Calculated properties

| Compound | Space group | System | Theory | Remark | Energy relative to the P-6m2 order with 33% unlike pairs [meV/atom] |
|---|---|---|---|---|---|
| TaNbC2 | P-6m2 | P-6m2 order with 100% unlike pairs | PBE | - | -0.428 |
| Ga2SeS | P3m1 | P3m1 order with 0% unlike pairs | PBE+D4 | doubtful: it includes the strain energy of another functional's geometry | -0.430 |